hexagonal Tc<sub>2</sub>Li<sub>2</sub>N<sub>3</sub>H (space group P6<sub>3</sub>/mmc) | DFT-HSE06 | formation energy from the elements -0.2 eV/atom
LiFe2O2(BO3) (space group Pbam) | r²SCAN+U | formation energy from the elements -2.1 eV/atom